Within r2SCAN+rVV10, Pd4S(100)/CuAl2(211) is found to have a work of interfacial separation of 4.15 J/m2, a minimum interfacial distance of 2.35 Å and a contact potential difference Φ(Pd4S) − Φ(CuAl2) of 0.77 eV.
R3m MoS2(0001) on I4/mmm Ca4Sb2O(001) was studied in r2SCAN+rVV10, where its work of interfacial separation equals 0.48 J/m2, its minimum interfacial distance equals 3.03 Å and its interface dipole equals 0.83 eV.
R-3m SrNiF6(11-20) on Fddd Ag2SO4(111) was studied in r2SCAN+rVV10, where its work of interfacial separation equals 0.61 J/m2, its minimum interfacial distance equals 2.24 Å and its interface dipole equals 1.75 eV.
Within r2SCAN+rVV10, Pnma Sb2S3(101) on Cc Cu2GeS3(010) is found to have a work of interfacial separation of 0.32 J/m2, a minimum interfacial distance of 2.32 Å and an interface dipole of -0.60 eV.
Within r2SCAN+rVV10, BaSiF6(10-10)/RbHgF3(100) is found to have a work of interfacial separation of 0.49 J/m2, a minimum interfacial distance of 2.34 Å and an interface dipole of 1.07 eV.
Within r2SCAN+rVV10, rhombohedral GeTe(11-20)/Ba2SnO4(001) is found to have a work of interfacial separation of 0.59 J/m2, a minimum interfacial distance of 1.86 Å and an interface dipole of 2.84 eV.
Within r2SCAN+rVV10, cubic TaN(100)/Cu2CdSiTe4(001) (remark: this method failed a lab check: work of separation) is found to have a work of interfacial separation of 0.93 J/m2.
Within r2SCAN+rVV10, P4/mmm NbRu(101) on Pm-3m BaMoO3(100) is found to have a work of interfacial separation of 3.06 J/m2, a minimum interfacial distance of 2.09 Å and a contact potential difference Φ(NbRu) − Φ(BaMoO3) of 1.26 eV.
WTe2(001)/TaSi2(10-10) was studied in r2SCAN+rVV10, where its work of interfacial separation equals 1.27 J/m2, its minimum interfacial distance equals 2.73 Å and its contact potential difference Φ(WTe2) − Φ(TaSi2) equals 0.81 eV.
Sr(111)/Nb2C(0001) (anti-CdI2 type) was studied in r2SCAN+rVV10, where its work of separation (WoS) equals 2.01 J/m2, its work of adhesion (capped at twice the metal surface energy) equals 0.86 J/m2, its contact angle θ equals 0 degrees and its interfacial separation equals 3.00 Å.
Within r2SCAN+rVV10, P63/mmc Nd(0001) on Fm-3m CaO(100) (remark: this method failed a lab check: work of separation) is found to have a work of interfacial separation of 0.93 J/m2.
YSi(111)/CdTe(110) was studied in r2SCAN+rVV10 (remark: this method failed a lab check: work of separation), where its work of interfacial separation equals 0.88 J/m2.